First-principles data

3C-silicon carbide [F-43m], Cu_Si defect, net spin 2 μB at charge +1 and 3 μB at charge 0
functional: DD-r2SCAN
remark: the spin is unsure; from an extrapolated curve; such barriers missed their lab check, and real ones can be far lower
hole capture barrier Eb (classical, CCD, initial charge state q = 0): 0.01 eV

tetragonal SrTiO3 [I4/mcm], Ni on Ti's site, net spin 1 μB at charge -1 and 2 μB at charge -2
functional: HISS
remark: one charge is never the lowest (negative U); a lower electronic state was found; depends on the cell's size; may include a distortion of the host itself; such barriers missed their lab check, and real ones can be far lower
classical electron trapping barrier from configuration-coordinate potential energy curves, defect charge -1 before capture: 0.39 eV
Marcus-theory energy barrier to electron capture, initial charge -1: 0.51 eV
hole capture barrier Eb (classical, CCD, initial charge state q = -2): 0.01 eV
Marcus activation energy for hole capture by the defect in charge state -2: 0.02 eV